Computed values

amorphous HfO2 with 6.7 F per nm², surface Hf atom (bonded to 5 O and F, and to F of the adsorbate; 3.3 Å below the adsorbate-free surface's top heavy atom) beside intact adsorbed SiF4, coverage 0.84 per nm² | HSE06 ΔSCF on r²SCAN+rVV10 geometries (remark: its lab check passed, but had no case like this; one small patch, and a learned potential made the glass; the surface is metastable, as it has a lower form; a bond of the surface opens; less sure for a transition metal in a compound) | hafnium 4f7/2 core-electron binding energy shift (ΔCEBE) from the same level in the substrate: 0.65 eV